clean TiO₂ anatase (101), ordered monolayer of C6H6O (R-OH → RO* + H*, R = phenyl, H* on a surface anion), 2.58 molecules per nm², 1 per cell by BEEF-vdW on rev-vdW-DF2 geometries (remark: this kind of calculation missed its lab check; such changes were mostly too negative) -> coating-induced work function change Δφ from the vacuum level shift under flat-band conditions -0.91 eV
NbCl₅ at the mono-H-terminated Si(111) surface, one H per topmost Si, coverage 0.87 per nm², intact by r2SCAN+rVV10 -> surface deformation energy 0.04 eV, deformation energy of the adsorbate 0.14 eV, interaction energy between the deformed adsorbate and the deformed surface -0.56 eV, E_c^nl contribution to E_ads -0.37 eV, change in vibrational zero-point energy (ZPE) due to adsorption 0.01 eV, highest harmonic wavenumber of the adsorbate 435 1/cm
bare InP(110) surface, etch step CH2F2(g) → CH2F (on 1 P) + F (on 1 In) (CH2F2 breaking its C-F bond), 1.47 nm² cell by r2SCAN+rVV10 -> ZPE correction to E_a (from the adsorbed state) -0.05 eV, ZPE(TS) − ZPE(separated reactants) -0.03 eV, ΔZPE of adsorption before reaction 0.02 eV, change in zero-point energy from the separated reactants to the product -0.02 eV
an O vacancy with added H near the interface of orthorhombic Hf0.5Zr0.5O2(100) on amorphous SiO2, 1.8 Å into the orthorhombic Hf0.5Zr0.5O2 from interface 2 by hybrid DFT (HSE06) (remark: one site in one model; this method missed its lab check) -> thermodynamic transition level (+1/-1) with respect to the valence band maximum of orthorhombic Hf₀.₅Zr₀.₅O₂ 4.84 eV
AlN(0001) surface with three F atoms per four surface Al atoms, O atom (bonded to H and C, and to Al of the surface; donating an H bond to F) of intact adsorbed MeOH, coverage 1.00 per nm² by r2SCAN ΔSCF on r2SCAN+rVV10 geometries (remark: its lab check passed, but had no case like this; the slab has an unscreened polarization field; the slab's own field lowers the top's lines by roughly 0.55 eV against the substrate's; a bond of the surface opens) -> O 1s BE (vs. E_vac of the adsorbate-free surface, one-point calibration to experiment) 540.12 eV
MgO, substitutional Pt on the Mg site (PtMg), charge +1, spin 1/2, about D4h symmetry, nucleus: O with 5 Mg at 2.02 to 2.11 Å and 1 Pt at 2.26 Å, 2.26 Å from the atom with the most spin, mean of 2 alike by r2SCAN on HSE06 geometries (remark: in a test radical the isotropic part was over 25% off the all-electron value) -> ¹⁷O Fermi contact term -109 MHz, ¹⁷O dipolar hyperfine coupling T (A∥ = a_iso + 2T) -27.4 MHz
amorphous In-Ga-Zn-O (In:Ga:Zn = 4:1:1), O atom (bonded to 4 In; 2.71 Å from the defect) at an O vacancy (charge +2; the missing O was bonded to 4 In; nearest metals In at 2.2 Å, In at 2.5 Å, In at 2.5 Å, In at 2.6 Å and In at 3.1 Å) by DFT (r2SCAN) (remark: such values missed their lab check; a learned potential made the glass) -> ¹⁷O QCC (C_Q) 3.06 MHz, η (EFG) 0.24
the transition state of the gas-phase silylation MoCl4 + Si2Cl6 → Mo(SiCl3)Cl3 + SiCl4, triplet path by ωB97X-D3(BJ) -> Mayer bond order of the additional Cl–Si bond between the two reactants 0.21, Hirshfeld charge of the first reactant fragment -0.10 e, net spin population on the first reactant fragment 1.81
rhombohedral LiNbO₃ (R3c), substitutional Pt on the Li site (PtLi) by r2SCAN with HSE06 band edges (remark: spin-orbit coupling matters here, and is left out; less sure for a partly filled d or f shell; the host's gap is unsure) -> (3+/+) defect level above the top of the valence band 3.31 eV, (3+/+) defect level below the bottom of the conduction band 1.72 eV, (+/−) defect level above the top of the valence band 3.36 eV, (+/−) defect level below the bottom of the conduction band 1.67 eV
amorphous indium tin zinc oxide (In:Sn:Zn = 3:1:2 in atomic ratio) with interstitial hydrogen, charge -1, with H bonded to Sn at 1.75 Å, Zn at 2.03 Å, and 2.44 Å from the nearest O by DFT (r2SCAN) (remark: a learned potential made the glass; this method's wavenumbers just missed their lab check) -> highest harmonic wavenumber of H 1777 1/cm, net charge on H by Bader partitioning -0.41 e
the gas-phase dissociation Ti(OMe)3(OSiMe3)⁻ → Ti(OMe)2(OSiMe3) + OCH3⁻ by ωB97M-V//ωB97X-D3(BJ) (remark: not checked against measurements) -> dissociation energy at 0 K 3.08 eV
clean Rh(111), Cl atom (bonded to Si, and to Rh of the surface; one of 2 alike) of intact adsorbed SiMeCl3, coverage 1.01 per nm² by RPBE ΔSCF on r2SCAN+rVV10 geometries (remark: its lab check passed, but had no case like this; at best metastable, as a reacted form is lower) -> BE(Cl 2p3/2) relative to the Fermi edge with single-line experimental calibration 200.15 eV
amorphous In-Ga-Zn-O (In:Ga:Zn = 3:1:1), O atom (bonded to 2 In and 1 Ga; 2.84 Å from the defect) at an O vacancy with one H 2.7 Å away (charge -1; as H on metal; the missing O was bonded to 2 In and 1 Ga; the metals nearest to the vacant site are In at 1.5 Å, Ga at 1.7 Å, In at 2.9 Å, Zn at 3.2 Å and In at 3.3 Å) by DFT (r2SCAN) (remark: such values missed their lab check; a learned potential made the glass; metals trap two of the electrons, and in HSE06 such forms are almost never as stable as charge +1; includes a lasting rearrangement of the glass) -> ¹⁷O QCC (C_Q) 5.95 MHz, η (EFG) 0.28
reactant-side complex (gas-phase ligand exchange, MoO₂(C₂H₅)Cl + Zn(C₂H₅)₂ → MoO₂(C₂H₅)₂ + Zn(C₂H₅)Cl), singlet by r2SCAN-D4//ωB97X-D3(BJ) (remark: not checked against measurements) -> enthalpy relative to the separated reactants at 298 K -24.2 kJ mol⁻¹
In-N bond oxidation in an aqueous medium with Br₂ as the oxidizing agent (InN represented by an In(OH)₂(H₂O)-NH₂ cluster), 3 further explicit waters, etchant at 1 mol/L, multistep oxidation by ωB97M-V/C-PCM//B3LYP-D4 (remark: this method missed its lab check; includes the metal's uptake of water; the metal may hold too few waters) -> product-complex free energy at 25 °C, referenced to the free reactants -100.0 kJ mol⁻¹
hexagonal wurtzite Al₀.₆₇Sc₀.₃₃N(0001) slab between the Ti-terminated (111) surfaces of two TiN electrodes shorted together, 8 cation planes thick, ordered alloy with zigzag chains of the rarer cation, rock-salt TiN strained to fit the film, abrupt single-domain model, with 1/3 N removed and 1/3 O added for each outermost cation at its top interface, polarized toward the top interface by r2SCAN+rVV10 (remark: not checked against measurements; the electrode is strained by up to 5.6%) -> electric field in the film perpendicular to the interfaces (positive in the polarisation direction) 0.9 MV/cm
clean Co(0001), Ta atom (in Cl4Ta; bonded to 4 Cl, and to 2 Co of the surface) of the adsorbed product of the step TaCl5 → TaCl4* + Cl*, coverage 1.19 per nm² by PBEsol ΔSCF on r2SCAN+rVV10 geometries (remark: not checked against measurements; the product may have lower forms; about the mean of a spin-split line; less sure for a transition metal in a compound) -> shift in Ta 4f7/2 core ionisation energy (binding energy plus adsorbate-free surface work function) relative to tantalum attached to 5 Cl in TaCl₅ gas -4.26 eV
amorphous In-Ga-O with In:Ga = 1:5, O atom (of a hydroxyl; neighbours Ga at 2.00 Å (which has 5 O), In at 2.22 Å (6 O), In at 2.32 Å (5 O); H at 0.991 Å; 0.99 Å from the defect) at interstitial H (charge +1; as a hydroxyl; nearest metals Ga at 2.5 Å, Ga at 2.6 Å, In at 2.8 Å, Ga at 2.8 Å and In at 2.9 Å) by DFT (r2SCAN) (remark: not checked against measurements; a learned potential made the glass; without the cell's charged background, about 0.2 eV higher per unit of positive charge; with the core hole its sign may differ) -> initial-state O 1s binding energy relative to the average for oxygen in the defect-free film 0.60 eV, initial-state chemical shift of the O 1s XPS binding energy from the same atom's defect-free value 1.49 eV
Si on Ga's site with added H near the interface of SiO2 on the polar faces of GaN, 3.3 Å into the GaN from interface 1, the Ga face, (0001), of GaN against SiO2 by DFT (r2SCAN) (remark: one site in one model; this method missed its lab check) -> d(N-H), q = +2 1.018 Å, harmonic N-H stretch wavenumber, charge state +2 3458 1/cm, anharmonic N-H stretch wavenumber, charge state +2 3297 1/cm, harmonic N-D stretching-mode wavenumber in the +2 charge state 2527 1/cm, anharmonically corrected N-D stretch wavenumber for charge state +2 2440 1/cm
the third intermediate in the aqueous cleavage of the Si-Si bond of SiHF2-SiH3 (a cluster model of silicon) by NH2O⁻, 3 further explicit waters, etchant at 1 mol/L, associative path; at this point: adduct by ωB97M-V/SMD//B3LYP-D4 -> Wiberg bond index (WBI) for the Si-Si bond to the departing group 0.78, partial charge on the central Si from IAO population analysis 1.37 e, IAO atomic charge on the departing Si atom 0.19 e
InAlP2 (P-4m2) with Ge on 3.12% of the Al sites (3.4×10²⁰ cm⁻³), ordered alloy, periodic array of neutral dopants, at the undoped r2SCAN lattice, no spin-orbit coupling by TASK on r2SCAN geometries (remark: not checked against measurements) -> calculated majority-channel Ge s gap-level centroid, E − E_VBM 1.86 eV, calculated minimum energy of the majority-spin Ge s impurity band in the band gap, measured from the valence-band edge 1.66 eV, calculated upper edge of the majority-spin germanium s level in the band gap above the valence-band maximum 1.92 eV, occupancy of the majority-spin in-gap Ge s level 99 %, on-site Ge contribution to the majority-channel Ge s state in the forbidden gap 30 %
m-HfO₂, C-In pair (CO–InHf), charge 0, spin 1/2, on the O site with 3 Hf at a mean 2.08 Å, about C1 symmetry, nucleus: C with 1 O at 1.45 Å, 1 In at 2.10 Å and 1 Hf at 2.24 Å, part of the defect and with the most spin by r2SCAN on HSE06 geometries -> net spin within the atom's Voronoi cell 0.751 electrons
Ga substituting for As near the pseudomorphic In₀.₅Ga₀.₅As/InP(001) interface, 1.0 Å into the In0.5Ga0.5As from interface 1, at a site bonded to 1 Ga + 3 In by hybrid DFT (HSE06) (remark: one site in one model) -> spin-only total magnetic moment of the supercell, charge state +2 0.00 μB, Ga–Ga bond length, the shortest bond of the Ga atom, in charge state +2 2.418 Å, intrinsic atomic orbital (IAO) partial charge of Ga in charge state +2 -0.01 e
bilayer of GaSe-type GaInSe2 (Se-Ga-In-Se from the bottom) in AbbA AccA stacking, sites lettered from the bottom, anions in capitals by r2SCAN+rVV10 (remark: not checked against measurements) -> E − E(AbbA BaaB) 73.90 meV per unit cell, vertical distance between the nearest atomic planes of adjacent layers 3.902 Å, Δφ (electrostatic potential in vacuum, above minus below) -460.0 mV
LaF3(0001), reaction La* + PEt3(g) → La(PEt3)* at a top La atom (originally bonded to 9 F), 1.33 nm² cell by rev-vdW-DF2//r2SCAN+rVV10 (remark: not checked against measurements) -> ligand uptake energy (negative = exothermic) -0.94 eV
ScAl (Pm3̄m), Mn diffusing by the vacancy mechanism, on Sc's site, paired with a vacancy of Sc, rich limits set by the pure elements or spontaneous vacancies, ignoring other compounds by DFT (r2SCAN) (remark: this method missed its lab check; the whole cell distorts, so it may depend on the cell's size; an upper bound; diffusion in real samples may be far faster) -> diffusion activation energy at the equilibrium vacancy concentration under Sc-rich conditions 2.82 eV, diffusion activation energy at the equilibrium vacancy concentration under Al-rich conditions 1.84 eV
reaction Ir(MeCp)(chd)* → Ir(cyclo[C(CH2)CHCHCHCH])(chd)* + H* on Ir(100), chd: 1,3-cyclohexadiene by optB88-vdW//rev-vdW-DF2 (remark: the same calculation in rev-vdW-DF2 missed its lab check; an adsorbate's ring lies on the surface, and has nearly left its metal) -> forward barrier E_a,fwd, referenced to the adsorbed reactant 0.86 eV
α-Al₂O₃, Ca-Mg pair (CaAl–MgAl), charge -1, spin 1/2, about C1 symmetry, nucleus: O with 3 Al at 1.85 to 1.97 Å and 1 Mg at 2.21 Å, 2.16 Å from the atom with the most spin by hybrid DFT (HSE06) -> spin-up minus spin-down p occupation in the atom's PAW sphere 0.370 electrons
PH₃ adsorbed on GaN(0001) with 3/4 of the surface Ga atoms capped by H, coverage 0.95 per nm², intact by HSE06-D3//r2SCAN+rVV10 (remark: not checked against measurements; the slab has an unscreened polarization field) -> adsorption energy E_ads (negative = exothermic) -1.46 eV
amorphous In-Ga-Zn-O (In:Ga:Zn = 1:3:6), O atom (of those within 4 Å) whose 1s level changes most at an O vacancy holding one H (charge +1) by DFT (r2SCAN) (remark: such values missed their lab check; a learned potential made the glass; some sites include a lasting rearrangement of the glass) -> mean magnitude of the ¹⁷O quadrupolar coupling constant C_Q over 24 sites 3.82 MHz, minimum absolute nuclear quadrupole coupling constant C_Q of oxygen-17 among 24 sites 1.82 MHz, 24-site maximum of the magnitude of C_Q = eQV_zz/h for O-17 5.90 MHz, SD (1σ) of abs(C_Q) for ¹⁷O over 24 sites 1.32 MHz, average magnitude of C_Q = e²qQ/h for ¹⁷O over the 4 sites with a bonding environment of 2 Ga and 1 Zn 4.94 MHz, average magnitude of C_Q = e²qQ/h for ¹⁷O over the 5 sites with a bonding environment of 1 Ga and 2 Zn 4.89 MHz
clean Mo(110), band of the C-C stretch of CH bonded to two C and Mo (mixed with the bend of CH bonded to two C and Mo; bend of CH bonded to two C and two Mo; the 3rd highest in wavenumber of 3 such; one mode per cell) at the reacting site after the step aniline → NHPh* + H* (aniline dissociates at a bond to H), 1.1 nm² cell by r2SCAN+rVV10 (remark: such values missed their lab check in r2SCAN+rVV10; the product may have lower forms) -> ω_harm 988 1/cm, harmonic wavenumber ν̃ of the deuterated analogue (D instead of H) 766 1/cm
amorphous InGaZnO4 (cooled at 270 K/ps), O atom (bonded to 3 In; 3.74 Å from the defect) at an O vacancy with one H 3.6 Å away (charge -1; as H on metal; the missing O was bonded to 2 In and 1 Ga; the metals nearest to the vacant site are Zn at 1.5 Å, In at 1.9 Å, Zn at 2.1 Å, Zn at 2.6 Å and Ga at 3.0 Å) by LAK on r2SCAN geometries (remark: such values missed their lab check; a learned potential made the glass; metals trap two of the electrons, and in HSE06 such forms are almost never as stable as charge +1; includes a lasting rearrangement of the glass) -> ¹⁷O QCC (C_Q) 4.58 MHz